Calculated properties

At the r²SCAN+U level, Co<sub>4</sub>Mn<sub>11</sub>O<sub>24</sub> in Cm shows a mass density of 5.05 g/cc and an energy above the convex hull of competing phases of 6 meV/atom.
According to r²SCAN, Cs<sub>2</sub>F<sub>6</sub>KMo in Fm-3m has a mass density of 4.39 g/cc, an energy above the convex hull of competing phases of -59 meV/atom and a cohesive energy (E<sub>coh</sub>) of 4.26 eV per atom. Measurements on it find a density of 4.32 g/cm³ (elpasolite, powder).
According to GGA-PBE, BaU2Au6 in P6/mmm has a mass density of 13.70 g/cc, a cohesive energy (E<sub>coh</sub>) of 4.04 eV per atom and a DOS at the Fermi level of 1.341 per eV per atom.
At the r²SCAN+U+rVV10 level, Cl<sub>3</sub>Ti in P-1 shows a mass density of 2.66 g/cc and an energy above the convex hull of competing phases of -108 meV/atom. In experiments on Cl3Ti (phase not stated), the density is 2.6 g/cm³.
At the r²SCAN+rVV10 level, double perovskite BiCl<sub>6</sub>Cs<sub>2</sub>Cu shows a mass density of 4.42 g/cc, an energy above the convex hull of competing phases of 2 meV/atom and a cohesive energy (E<sub>coh</sub>) of 3.24 eV per atom.
At the r²SCAN+rVV10 level, Mg5S4Br2 in P3m1 (no spin) shows a mass density of 3.00 g/cc and a cohesive energy (E<sub>coh</sub>) of 3.82 eV per atom.
At the r²SCAN level, SrZnAl2Ge in I4mm shows a mass density of 4.52 g/cc, an energy above the convex hull of competing phases of 21 meV/atom, a cohesive energy (E<sub>coh</sub>) of 3.25 eV per atom and a DOS at the Fermi level of 0.26 per eV per atom.
According to r²SCAN, RuCdSn4 in I4/mcm has a mass density of 8.55 g/cc, an energy above the convex hull of competing phases of 52 meV/atom, a cohesive energy (E<sub>coh</sub>) of 3.44 eV per atom and a DOS at the Fermi level of 0.22 per eV per atom.